Relaxed structures from a DFT study of Al on Si's site next to N on O's site in ZrSiO4 (I41/amd)

They can include metastable forms, forms that only their symmetry keeps from distorting, and reference structures, such as a clean host or a free molecule. Many lattices were held, and may come from another functional. Learned potentials proposed many of the starting structures, and made any amorphous part.

A supercell with the defect (1 Al, 1 N, 63 O, 15 Si and 16 Zr atoms, charge +3, net moment 1 μB), relaxed in r2SCAN:
96
Lattice="6.6228 6.6228 5.988 -6.6228 -6.6228 5.988 6.6228 -6.6228 -5.988" pbc="T T T"
O 6.607 -6.157 -4.844
Si 6.574 -4.944 -3.767
O 7.78 -4.959 -2.665
O 5.37 -4.917 -2.685
Zr 3.359 -5.057 -2.11
O 3.377 -2.89 -1.851
O 3.286 -9.52 -1.844
O 3.271 -7.099 -1.789
O 9.927 -2.895 -1.826
O 6.619 -2.857 -1.154
Si 3.314 -1.684 -0.759
Si 3.264 -8.331 -0.743
Zr 6.628 -4.957 -0.75
Si 9.92 -1.674 -0.747
O 4.575 -5.01 -0.275
O 2.15 -4.986 -0.216
O 4.497 -8.321 0.304
O 2.079 -1.73 0.294
O 8.696 -1.669 0.33
O 4.523 -1.647 0.337
O 11.14 -1.646 0.318
O 2.072 -8.319 0.356
Zr -0.018 -1.634 0.727
Zr 0.009 -8.259 0.768
Si 3.379 -4.986 0.827
Zr 6.612 -1.802 0.77
O -0.011 -10.334 1.177
O 0.018 -6.169 1.186
O 6.669 -6.218 1.186
O 6.608 -3.79 1.181
O 0.021 -3.729 1.169
O 3.222 0.419 1.817
O 3.36 -6.208 1.876
O 3.387 -3.757 1.872
O 9.967 0.433 1.872
N 5.867 0.741 2.105
Si 0.019 -4.941 2.244
Zr 3.267 -1.676 2.244
Zr 9.933 -1.674 2.228
Zr 3.292 -8.291 2.27
Si 6.638 -5.013 2.267
O -1.239 -1.606 2.627
O 1.202 -1.602 2.632
O 7.813 -1.606 2.63
O -1.192 -8.203 2.717
O 1.22 -8.214 2.731
O 5.411 -1.578 2.658
O 5.434 1.27 3.046
O 5.429 -4.989 3.346
O 7.869 -4.971 3.309
O -1.206 -4.947 3.31
O 1.232 -4.933 3.323
O 7.916 1.75 3.491
Zr -3.304 -4.96 3.731
Si -0.023 -1.589 3.681
Zr 3.15 1.641 3.727
Si 0.017 -8.2 3.82
Zr 3.332 -4.986 3.767
Si 6.634 -1.624 3.753
O -3.347 -7.071 4.15
O 3.327 -7.076 4.179
O 3.27 -2.88 4.193
O 3.309 -0.439 4.166
O -0.027 -2.813 4.737
O 6.626 -2.854 4.801
O -0.042 -0.395 4.781
O 6.625 -0.403 4.821
O 6.471 3.701 4.781
O -0.011 -7.025 4.977
Zr 6.644 -4.943 5.235
Zr -0.003 -4.849 5.159
Si 3.287 -1.654 5.257
Zr 6.74 1.662 5.31
O 4.556 1.642 5.543
O 2.046 -5.117 5.697
O -2.062 -5.014 5.683
O -4.516 -4.932 5.651
O 4.521 -4.926 5.692
O 2.095 1.662 5.66
O 4.52 -1.671 6.338
O 2.069 -1.615 6.34
Zr -0.088 -1.616 6.624
Si 3.296 -5.052 6.725
Si -3.309 -4.984 6.731
Si 3.375 1.672 6.677
O 0.07 -3.769 7.019
O -3.264 -3.788 7.842
O 3.021 -3.76 7.755
O 3.358 0.459 7.778
O 3.362 2.875 7.766
Al 1.281 -3.715 8.228
Zr 3.423 -1.548 8.24
O -1.217 -1.628 8.605
O 1.201 -1.968 8.694
Si -0.079 -1.677 9.741
O 0.051 -0.449 10.769

A supercell with the defect (1 Al, 1 N, 63 O, 15 Si and 16 Zr atoms, charge +3, net moment 1 μB), relaxed in HSE06:
96
Lattice="6.6228 6.6228 5.988 -6.6228 -6.6228 5.988 6.6228 -6.6228 -5.988" pbc="T T T"
O 6.605 -6.151 -4.85
Si 6.567 -4.944 -3.768
O 7.77 -4.96 -2.662
O 5.367 -4.923 -2.682
Zr 3.356 -5.061 -2.107
O 3.375 -2.887 -1.856
O 3.285 -9.518 -1.848
O 3.274 -7.102 -1.794
O 9.92 -2.895 -1.83
O 6.619 -2.859 -1.152
Si 3.315 -1.684 -0.76
Si 3.266 -8.331 -0.743
Zr 6.623 -4.962 -0.749
Si 9.918 -1.678 -0.747
O 4.572 -5.01 -0.277
O 2.157 -4.995 -0.216
O 4.496 -8.322 0.308
O 2.083 -1.723 0.298
O 4.521 -1.656 0.34
O 8.698 -1.676 0.333
O 11.135 -1.65 0.322
O 2.076 -8.316 0.36
Zr -0.018 -1.63 0.726
Zr 0.013 -8.257 0.767
Si 3.382 -4.989 0.831
Zr 6.611 -1.821 0.767
O -0.015 -10.336 1.173
O 0.021 -6.165 1.183
O 6.663 -6.222 1.185
O 6.611 -3.803 1.175
O 0.027 -3.732 1.166
O 3.23 0.423 1.823
O 3.365 -6.206 1.885
O 3.383 -3.762 1.879
O 9.953 0.435 1.872
N 5.871 0.78 2.111
Si 0.02 -4.941 2.245
Zr 3.27 -1.677 2.245
Zr 9.93 -1.677 2.223
Zr 3.292 -8.293 2.273
Si 6.638 -5.02 2.269
O -1.237 -1.603 2.619
O 1.199 -1.599 2.625
O 7.808 -1.609 2.624
O -1.187 -8.202 2.714
O 1.217 -8.216 2.728
O 5.415 -1.584 2.65
O 5.436 1.293 3.042
O 7.867 -4.977 3.314
O -1.202 -4.944 3.314
O 1.228 -4.933 3.327
O 5.434 -4.986 3.353
O 7.921 1.769 3.502
Zr -3.303 -4.959 3.731
Si -0.024 -1.587 3.676
Zr 3.134 1.639 3.73
Si 0.018 -8.201 3.821
Zr 3.335 -4.987 3.769
Si 6.63 -1.622 3.751
O -3.337 -7.073 4.147
O 3.326 -7.082 4.175
O 3.272 -2.877 4.191
O 3.305 -0.442 4.163
O -0.03 -2.808 4.734
O 6.629 -2.846 4.808
O -0.042 -0.398 4.783
O 6.627 -0.4 4.82
O 6.479 3.705 4.792
O -0.01 -7.03 4.984
Zr 6.646 -4.939 5.236
Zr 0 -4.841 5.15
Si 3.288 -1.653 5.258
Zr 6.75 1.667 5.323
O 4.551 1.645 5.539
O -4.512 -4.937 5.647
O 2.049 -5.111 5.687
O -2.061 -5.004 5.682
O 4.517 -4.933 5.688
O 2.094 1.657 5.657
O 4.52 -1.666 6.342
O 2.075 -1.616 6.345
Zr -0.087 -1.618 6.619
Si 3.292 -5.053 6.722
Si -3.308 -4.983 6.732
Si 3.374 1.671 6.676
O 0.09 -3.758 7.007
O -3.274 -3.792 7.848
O 3.027 -3.761 7.754
O 3.36 0.462 7.783
O 3.358 2.87 7.77
Al 1.289 -3.707 8.228
Zr 3.429 -1.544 8.241
O -1.215 -1.642 8.605
O 1.201 -1.962 8.696
Si -0.079 -1.68 9.744
O 0.043 -0.452 10.774

A supercell with the defect (1 Al, 1 N, 63 O, 15 Si and 16 Zr atoms, charge +3, net moment 1 μB), relaxed in PBEsol:
96
Lattice="6.6228 6.6228 5.988 -6.6228 -6.6228 5.988 6.6228 -6.6228 -5.988" pbc="T T T"
O 6.608 -6.162 -4.855
Si 6.573 -4.947 -3.767
O 7.782 -4.961 -2.655
O 5.367 -4.918 -2.673
Zr 3.355 -5.053 -2.113
O 3.288 -9.523 -1.856
O 3.372 -2.891 -1.864
O 3.269 -7.097 -1.801
O 9.927 -2.897 -1.84
O 6.62 -2.859 -1.144
Si 3.314 -1.683 -0.759
Si 3.264 -8.332 -0.744
Zr 6.628 -4.955 -0.75
Si 9.919 -1.675 -0.747
O 4.577 -5.009 -0.288
O 2.148 -4.984 -0.227
O 4.499 -8.321 0.316
O 2.077 -1.729 0.307
O 8.694 -1.667 0.341
O 4.527 -1.645 0.349
O 11.143 -1.648 0.328
O 2.069 -8.321 0.368
Zr -0.017 -1.635 0.727
Zr 0.008 -8.259 0.771
Si 3.381 -4.985 0.826
Zr 6.613 -1.795 0.772
O -0.011 -10.334 1.166
O 0.019 -6.171 1.177
O 6.668 -6.219 1.172
O 6.603 -3.784 1.17
O 0.022 -3.725 1.158
O 3.215 0.417 1.826
O 3.36 -6.209 1.887
O 3.388 -3.752 1.883
O 9.969 0.429 1.883
N 5.857 0.705 2.108
Si 0.02 -4.94 2.244
Zr 3.268 -1.674 2.244
Zr 9.934 -1.675 2.229
Zr 3.292 -8.291 2.268
Si 6.636 -5.012 2.266
O -1.24 -1.605 2.616
O 1.206 -1.603 2.621
O 5.411 -1.565 2.649
O 7.818 -1.613 2.621
O -1.195 -8.204 2.707
O 1.222 -8.211 2.719
O 5.429 1.251 3.051
O 7.87 -4.97 3.318
O -1.209 -4.946 3.32
O 1.235 -4.93 3.334
O 5.424 -4.988 3.356
O 7.909 1.737 3.497
Zr -3.303 -4.962 3.728
Si -0.022 -1.587 3.682
Zr 3.152 1.641 3.722
Si 0.018 -8.198 3.821
Zr 3.332 -4.985 3.766
Si 6.639 -1.623 3.757
O -3.347 -7.068 4.14
O 3.325 -7.072 4.168
O 3.276 -2.88 4.179
O 3.309 -0.436 4.155
O -0.027 -2.815 4.748
O 6.624 -2.857 4.813
O -0.039 -0.393 4.794
O 6.628 -0.401 4.837
O 6.475 3.7 4.79
O -0.009 -7.021 4.991
Zr 6.645 -4.943 5.235
Zr -0.004 -4.849 5.158
Si 3.289 -1.654 5.257
Zr 6.739 1.662 5.311
O 4.56 1.643 5.528
O -4.518 -4.929 5.637
O 2.043 -5.111 5.688
O -2.059 -5.016 5.668
O 4.526 -4.927 5.678
O 2.092 1.663 5.65
O 4.525 -1.67 6.348
O 2.069 -1.623 6.352
Zr -0.085 -1.62 6.627
Si 3.3 -5.055 6.723
Si -3.308 -4.984 6.728
Si 3.377 1.672 6.674
O 0.056 -3.775 7.011
O 3.032 -3.76 7.769
O 3.356 0.456 7.787
O 3.365 2.876 7.777
O -3.26 -3.786 7.852
Al 1.275 -3.724 8.226
Zr 3.419 -1.552 8.24
O -1.22 -1.624 8.594
O 1.202 -1.96 8.68
Si -0.08 -1.673 9.741
O 0.053 -0.443 10.782

A supercell with the defect (1 Al, 1 N, 63 O, 15 Si and 16 Zr atoms, charge +3, net moment 1 μB), relaxed in RPBE:
96
Lattice="6.6228 6.6228 5.988 -6.6228 -6.6228 5.988 6.6228 -6.6228 -5.988" pbc="T T T"
O 6.611 -6.162 -4.844
Si 6.575 -4.941 -3.766
O 5.366 -4.908 -2.682
O 7.789 -4.949 -2.663
Zr 3.36 -5.059 -2.112
O 3.285 -9.529 -1.85
O 3.382 -2.898 -1.855
O 3.264 -7.096 -1.788
O 9.933 -2.901 -1.829
O 6.617 -2.855 -1.148
Si 3.311 -1.687 -0.759
Si 3.261 -8.337 -0.742
Zr 6.634 -4.946 -0.748
Si 9.92 -1.674 -0.746
O 4.584 -5.015 -0.277
O 2.146 -4.977 -0.218
O 4.501 -8.326 0.306
O 2.069 -1.746 0.295
O 8.69 -1.663 0.333
O 4.526 -1.636 0.341
O 11.147 -1.643 0.32
O 2.064 -8.328 0.363
Zr -0.019 -1.632 0.728
Zr 0.006 -8.255 0.773
Si 3.384 -4.986 0.827
Zr 6.61 -1.782 0.776
O -0.01 -10.326 1.175
O 0.022 -6.171 1.186
O 6.679 -6.218 1.182
O 6.608 -3.774 1.181
O 0.019 -3.719 1.167
O 3.198 0.411 1.816
O 3.358 -6.215 1.877
O 3.397 -3.751 1.876
O 9.977 0.426 1.881
N 5.882 0.697 2.067
Si 0.023 -4.937 2.247
Zr 3.263 -1.678 2.245
Zr 9.932 -1.677 2.228
Zr 3.292 -8.293 2.27
Si 6.639 -5.007 2.266
O -1.246 -1.603 2.628
O 1.206 -1.601 2.631
O 7.819 -1.591 2.629
O -1.197 -8.195 2.719
O 1.226 -8.206 2.734
O 5.403 -1.584 2.66
O 5.441 1.249 3.004
O 5.424 -4.989 3.348
O 7.878 -4.966 3.309
O -1.21 -4.948 3.315
O 1.241 -4.929 3.329
O 7.913 1.721 3.482
Zr -3.3 -4.965 3.727
Si -0.024 -1.585 3.684
Zr 3.159 1.64 3.721
Si 0.018 -8.191 3.826
Zr 3.333 -4.987 3.769
Si 6.636 -1.622 3.757
O -3.36 -7.067 4.149
O 3.33 -7.069 4.177
O 3.263 -2.889 4.193
O 3.314 -0.435 4.164
O -0.024 -2.817 4.742
O 6.627 -2.861 4.802
O -0.042 -0.384 4.785
O 6.619 -0.398 4.83
O 6.459 3.69 4.771
O -0.012 -7.012 4.99
Zr 6.646 -4.941 5.235
Zr -0.004 -4.847 5.168
Si 3.286 -1.656 5.258
Zr 6.744 1.663 5.307
O 4.569 1.638 5.529
O -4.523 -4.922 5.647
O 2.033 -5.129 5.711
O -2.057 -5.028 5.679
O 4.528 -4.923 5.689
O 2.095 1.663 5.657
O 4.527 -1.68 6.34
O 2.062 -1.616 6.345
Zr -0.088 -1.614 6.627
Si 3.3 -5.057 6.727
Si -3.31 -4.986 6.729
Si 3.384 1.671 6.67
O 0.043 -3.771 7.028
O -3.246 -3.785 7.845
O 3.035 -3.753 7.757
O 3.363 0.453 7.776
O 3.373 2.88 7.763
Al 1.278 -3.723 8.226
Zr 3.421 -1.552 8.241
O -1.222 -1.615 8.599
O 1.209 -1.959 8.693
Si -0.08 -1.673 9.74
O 0.059 -0.441 10.773
